Within Hartree-Fock, RbIrF6 in R-3m is found to have a net magnetization of 0.25 μB/atom. AuFe2Zn in P4/mmm was studied in r²SCAN+SOC, where its net magnetization equals 1.42 μB/atom. FeC2N2S2 in C2/m (+1.5% uniaxial strain along [100], other dimensions held) was studied in HISS (remark: not the ground state), where its net magnetization equals 0.57 μB/atom. MoF5 in C2/c was studied in r²SCAN+rVV10, where its net magnetization equals 0.17 μB/atom. Within GGA-PBEsol, GdYIr3Ga in R3m (at 12 GPa) is found to have a net magnetization of 1.17 μB/atom. Co3Ni in Pm-3m (at 6 GPa) was studied in DFT-LDA, where its net magnetization equals 1.30 μB/atom. Within r²SCAN+D3(BJ)+SOC, CdI2-type VI2 in P-3m1 (-3% uniaxial strain along [1-100]) is found to have a net magnetization of 1.00 μB/atom. MnFe7 in Fm-3m (on the lattice of MnNi7) was studied in vdW-DF-cx+SOC (remark: doubtful), where its net magnetization equals 0.27 μB/atom. Within HSE, GdLaO2 in C2/m is found to have a net magnetization of 1.74 μB/atom. HfRu2Cd in P4/mmm was studied in r²SCAN, where its net magnetization equals 0.19 μB/atom. FePtNi10 in C2/m (-2.4% uniaxial strain along [010], other dimensions held) was studied in r²SCAN+rVV10, where its net magnetization equals 0.90 μB/atom. Within rev-vdW-DF2+SOC, θ-MnN (+0.8% biaxial strain in the (001) plane) is found to have a net magnetization of 0.00 μB/atom. Li2ReBr5Cl in P1 was studied in r²SCAN+rVV10 (remark: not the ground state), where its net magnetization equals 0.33 μB/atom. Within GGA-PBEsol, hcp Ni in P63/mmc is found to have a net magnetization of 0.66 μB/atom. In experiments on Ni (fcc, Fm-3m), the saturation moment per atom is 0.61 μB. Within GGA-PBEsol, Rh2CoAl3 in P4/mmm is found to have a net magnetization of 0.04 μB/atom. Mn2GaGe in Fm-3m was studied in PBEsol+SOC, where its net magnetization equals 1.45 μB/atom. Within HSE, corundum-type V2O3 in R-3c (+1.6% uniaxial strain along [0001]) is found to have a net magnetization of 0.80 μB/atom. Cd2Fe3Si in R-3m (+2.4% biaxial strain in the (0001) plane) was studied in DFT-LDA, where its net magnetization equals 0.89 μB/atom. Fe5Ga in C2/m (+2.4% uniaxial strain along [010]) was studied in DFT-LDA, where its net magnetization equals 1.89 μB/atom. Within r²SCAN, Hf3VP4 in P3m1 (on the lattice of Hf3TiP4) is found to have a net magnetization of 0.20 μB/atom. Fe7Co in R-3m was studied in rSCAN, where its net magnetization equals 2.53 μB/atom. PdNi2In in P4/mmm was studied in HSE (remark: doubtful: it relaxed to a cell whose proportions differ from the given one's by over 8%), where its net magnetization equals 0.40 μB/atom. Within WC, BaMnWO6 in P312 (+2% uniaxial strain along [11-20]) is found to have a net magnetization of 0.33 μB/atom. CePtIn3 in I4mm was studied in HSEsol, where its net magnetization equals 0.21 μB/atom.